Compound, Symmetry, System, Theory, Result, expt.
manganese titanate-II, -, -, DFT-r2SCAN, volumetric mass density 4.70 g cm⁻³; energy above the convex hull of competing phases 37 meV atom⁻¹; cohesive energy per atom 6.08 eV/atom, density 4.68 g/cm³ (LiNbO3 structure (MnTiO3-II))
Ag2AlPd, P4/nmm, -, DFT-r2SCAN, total magnetic moment per atom 0.00 μ_B/atom, -
Ag3Ge2, Cmcm, -, DFT-r2SCAN, volumetric mass density 7.69 g cm⁻³; energy above the convex hull of competing phases 258 meV atom⁻¹; cohesive energy per atom 3.02 eV/atom; DOS at the Fermi level 0.32 per eV per atom, -
F7FeMo, Imma, -, r2SCAN+U, volumetric mass density 3.42 g cm⁻³; energy above the convex hull of competing phases 43 meV atom⁻¹, -
LaSc3O6, P63/m, -, DFT-r2SCAN, ΔH_f -3.75 eV/atom, -
SeSiTe, C2/m, -, r2SCAN+rVV10, ΔH_f -0.26 eV/atom, -
Zr3Ti3Cr6Ge5Si, P-62m, (20-21) surface, DFT-r2SCAN, E_surf 2.16 J m-2, -
CoAlO3, R3c, -, DFT-HSE06, HSE06 bulk modulus 269 GPa; shear modulus (HSE06) 171 GPa; HSE06 Young's modulus 424 GPa, -